Computed values

## Ru₃CoAl₄ (space group I4/mmm), +1.5% isotropic strain within the (110) plane
DFT-r2SCAN results
strain perpendicular to the (110) plane: -1.139 %

## MgPd₄Ag₄ (space group I4/mmm), -3% isotropic strain within the (110) plane
DFT-r2SCAN results
strain perpendicular to the (110) plane: 3.951 %

## HfPd (space group P4/nmm), -3% isotropic strain within the (110) plane
DFT-r2SCAN results
strain perpendicular to the (110) plane: 2.254 %

## Zr2ScFe2Cu (space group I4mm), +3.6% biaxial strain in the (110) plane
DFT-r2SCAN results
strain perpendicular to the (110) plane: -2.154 %

## Ca₂Ni₂O₅ (space group P4/mmm), +2.4% isotropic strain within the (110) plane
DFT-r2SCAN results
strain perpendicular to the (110) plane: -1.293 %

## Ba₃Sc₂Cu₂O₅S₂ (space group I4/mmm), +0.5% isotropic strain within the (110) plane
DFT-r2SCAN results
strain perpendicular to the (110) plane: -0.309 %

## Zr₄N₂O₅ (space group I4cm), +1% isotropic strain within the (110) plane
DFT-r2SCAN results
strain perpendicular to the (110) plane: -0.812 %

## Ca₆SnSiO₂ (space group P4/mmm), +1.2% isotropic strain within the (110) plane
DFT-r2SCAN results
strain perpendicular to the (110) plane: -0.531 %

## ThCuPO (space group P4/nmm), -2% isotropic strain within the (110) plane
DFT-r2SCAN results
strain perpendicular to the (110) plane: 1.724 %

## Y2NiAl4Ge2 (space group I4/mmm), -3.6% biaxial strain in the (110) plane
DFT-r2SCAN results
strain perpendicular to the (110) plane: 1.830 %

## Al₂Zr₂TeSe (space group P4mm), -1% isotropic strain within the (110) plane
DFT-r2SCAN results
strain perpendicular to the (110) plane: 2.663 %

## alpha-TiAu, -3% isotropic strain within the (110) plane
DFT-r2SCAN results
strain perpendicular to the (110) plane: 1.982 %

## Sc₅In₄Ge (space group P4/mmm), +1.5% isotropic strain within the (110) plane
DFT-r2SCAN results
strain perpendicular to the (110) plane: -1.287 %

## Ta6WMo (space group I4/mmm), -0.5% biaxial strain in the (110) plane
DFT-r2SCAN results
strain perpendicular to the (110) plane: 0.514 %

## HfPdCu (space group I4mm), -0.5% isotropic strain within the (110) plane
DFT-r2SCAN results
strain perpendicular to the (110) plane: 0.297 %

## Rb₂MoOCl₅ (space group I4mm), +1% isotropic strain within the (110) plane
DFT-r2SCAN results
strain perpendicular to the (110) plane: -0.951 %

## Zn2InSb2 (space group I4/mmm), +2.4% biaxial strain in the (110) plane
DFT-r2SCAN results
strain perpendicular to the (110) plane: -2.815 %

## Co₆AlGa (space group P4/mmm), -0.75% isotropic strain within the (110) plane
DFT-PBEsol results
strain perpendicular to the (110) plane: 0.841 %

## Pb₅S₂SeTe₂ (space group I4mm), +2% isotropic strain within the (110) plane
DFT-r2SCAN results
strain perpendicular to the (110) plane: -0.536 %

## Ni4Pt4Cu (space group I4/mmm), -1.5% biaxial strain in the (110) plane
DFT-PBEsol results
strain perpendicular to the (110) plane: 1.948 %

## Pb₂Mg₂SSe₃ (space group P4mm), +3% isotropic strain within the (110) plane
DFT-HSE06 results
strain perpendicular to the (110) plane: -0.665 %

## La2CoNiCu2Si4 (space group P4mm), -1.5% biaxial strain in the (110) plane
DFT-r2SCAN results
strain perpendicular to the (110) plane: 1.565 %